DFT results

SrS3 in P-421m, (001) surface, ending in 2 S over S, from the bulk band edges / r²SCAN / E_vac − E_VBM 6.22 eV
SnSiS3 in P21/c, (100) surface, ending in half a plane of S over Si, from the bulk band edges / HSE06 / E_vac − E_VBM 6.03 eV
CuAu-ordered Ga₂SbAs(001) slab, terminated by a half layer of Ga, with As beneath, from the bulk band edges / HSE06 / E_vac − E_VBM 4.75 eV
Cu2MgIn2S5 in Cm, (312) surface, ending in Cu2MgIn2S5 over Cu2MgIn2S5, from the bulk band edges / HSE06 / E_vac − E_VBM 5.71 eV
RuSbTe in P21, (001) surface, ending in Sb over Te, from the bulk band edges / HSE06 / E_vac − E_VBM 5.36 eV
SrTi(PO4)2 in C2/c, (20-1) surface, ending in half a plane of SrO2 over 2 O, from the bulk band edges / HSE06 / E_vac − E_VBM 8.94 eV
Ba4FeRuO8 in Cmmm, (010) surface, ending in Ba2O2 over FeRuO4, from the bulk band edges / HSE06 / E_vac − E_VBM 3.75 eV
Zn₂CdMg₂Se₅(100) slab in Imm2, Zn2CdMg2Se5-terminated, with Zn2CdMg2Se5 beneath, from the bulk band edges / HSE06 / E_vac − E_VBM 6.23 eV
SnGe₂O₆(110) slab in C2/c, O-terminated, with O and Sn beneath, from the bulk band edges / HSE06 / E_vac − E_VBM 8.82 eV
VTiInF₆(001) slab in C2/c, terminated by a half layer of In, with 3 F beneath, from the bulk band edges / HSE06 / E_vac − E_VBM 4.83 eV
dicalcium manganate(101) slab in I4/mmm, terminated by a half layer of O, with Ca beneath, from the bulk band edges / r²SCAN+U / E_vac − E_VBM 5.13 eV
ZnCd₅O₆(131) slab in C2/m, ZnCd5O6-terminated, with ZnCd5O6 beneath, from the bulk band edges / HSE06 / E_vac − E_VBM 5.46 eV
BeZnTe₂(110) slab in Pmn2₁, BeZnTe2-terminated, with BeZnTe2 beneath, from the bulk band edges / HSE06 / E_vac − E_VBM 5.44 eV
C₃H₄KN₇O(100) slab in P2₁, terminated by a half layer of N, with N, K, a half layer of N and N beneath, from the bulk band edges / r²SCAN+rVV10 / E_vac − E_VBM 6.02 eV
spinel Cu₂GeO₄(001) slab, terminated by a half layer of Cu, with 2 O beneath, from the bulk band edges / HSE06 / E_vac − E_VBM 9.93 eV
IO2F in P212121, (100) surface, ending in F over I and O, from the bulk band edges / r²SCAN+rVV10 / E_vac − E_VBM 7.17 eV
GaScAg₂Se₄(101) slab in I4̄, Ag-terminated, with Se beneath, from the bulk band edges / HSE06 / E_vac − E_VBM 6.53 eV
SnZn₂Se₄(100) slab in I4̄2m, terminated by 2 Se, with Zn₂Sn beneath, from the bulk band edges / r²SCAN+rVV10 / E_vac − E_VBM 6.34 eV
Cu2Mn3O8 in C2/m, (110) surface, ending in O over O and Cu, from the bulk band edges / HSE06 / E_vac − E_VBM 8.01 eV
ZnCu₂SiSe₂S₂(113) slab in Fmm2, Cu-terminated, with S beneath, from the bulk band edges / HSE06 / E_vac − E_VBM 5.78 eV
Cs₃SbS₃(100) slab in P2₁3, S-terminated, with 2 Cs beneath, from the bulk band edges / r²SCAN+rVV10 / E_vac − E_VBM 3.88 eV
HoAl3(BO3)4 in R32, (10-11) surface, ending in O over O and Al, from the bulk band edges / r²SCAN (remark: 4f levels left out) / E_vac − E_VBM 8.06 eV
NiBa₂TeO₆(101̄4) slab in R3̄m, terminated by a half layer of Ba, with O beneath, from the bulk band edges / r²SCAN+U / E_vac − E_VBM 4.69 eV
orthorhombic potassium cyanide(100) slab in Pmmn, terminated by a half layer of KCN, with KCN beneath, from the bulk band edges / HSE06 / E_vac − E_VBM 7.07 eV
laurionite-type barium hydroxide iodide(100) slab, I-terminated, with O beneath, from the bulk band edges / HSE06 / E_vac − E_VBM 7.28 eV
ScAsS₃(101) slab in Pnma, As-terminated, with S and S beneath, from the bulk band edges / r²SCAN+rVV10 / E_vac − E_VBM 5.29 eV
Sr2CoGe2O7 in P-421m, (100) surface, ending in half a plane of CoO over O, from the bulk band edges / r²SCAN+U / E_vac − E_VBM 5.12 eV
GaMg₂AgTe₄(110) slab in I4̄2m, Te-terminated, with 2 Mg beneath, from the bulk band edges / HSE06 / E_vac − E_VBM 5.94 eV
anti-K2NiF4-type Ca₄P₂O(101) slab, CaO-terminated, with Ca beneath, from the bulk band edges / r²SCAN / E_vac − E_VBM 2.62 eV
GaAlO3 in R32, (0001) surface, ending in Al over 3 O, from the bulk band edges / HSE06 / E_vac − E_VBM 7.39 eV
CeY3S6 in P21/m, (100) surface, ending in Ce over S, from the bulk band edges / r²SCAN / E_vac − E_VBM 3.89 eV
Cd₇HgTe₈(110) slab in F4̄3m, terminated by a half layer of Cd₄Te₄, with HgCd₃Te₄ beneath, from the bulk band edges / HSE06 / E_vac − E_VBM 5.84 eV